Within DFT-PBEsol, the [011]-oriented step edge on the aluminum-terminated (100) face of ruthenium monoaluminide (RuAl) [Pm-3m] (unreconstructed, one layer high, from the vicinal (6 -1 1) surface with terraces 12.6 Å wide, second lowest-energy edge termination in PBEsol at midway chemical potentials, whose least coordinated atom is Al with 4 neighbours, with 1 more Al atom per period than the crystal and its terraces would have) is found to have a decrease in step formation energy per step period upon structural relaxation of -57 meV, a broken-bond count per step-edge repeat length (terrace contribution subtracted, neighbour cut-off 3.09 Å) of 12, a period along the step edge of 4.21 Å and a step height of 2.98 Å.

The step running along the [1-10] direction on the (110) facet of molybdenum (Mo) [Im-3m] (one atomic layer in height, derived from (9 9 -2) without reconstruction, steps separated by terraces of width 14.1 Å) was studied in DFT-PBEsol, where its decrease in step formation energy per step period upon structural relaxation equals 387 meV, its broken-bond count per step-edge repeat length (terrace contribution subtracted, neighbour cut-off 3.25 Å) equals 4, its period along the step edge equals 4.42 Å and its step height equals 2.21 Å.

Within DFT-PBEsol, the step running along the [010] direction on the (100) facet of titanium(III) nitride (TiN) [Fm-3m] (one atomic layer in height, derived from (301) without reconstruction, steps separated by terraces of width 6.3 Å) is found to have a decrease in step formation energy per step period upon structural relaxation of 440 meV, a broken-bond count per step-edge repeat length (terrace contribution subtracted, neighbour cut-off 2.53 Å) of 2, a period along the step edge of 4.21 Å and a step height of 2.11 Å.

Within DFT-PBEsol, the step running along the [1-10] direction on the (110) facet of moly disilicide (MoSi2) (C11b structure, unreconstructed, one layer high, from the vicinal (2 2 -1) surface with terraces 15.6 Å wide, third lowest-energy edge termination in PBEsol at midway chemical potentials, whose least coordinated atom is Mo with 5 neighbours, with 1 fewer Si atom per period than the crystal and its terraces would have) is found to have a decrease in step formation energy per step period upon structural relaxation of 169 meV, a broken-bond count per step-edge repeat length (terrace contribution subtracted, neighbour cut-off 3.13 Å) of 4, a period along the step edge of 4.51 Å and a step height of 2.26 Å.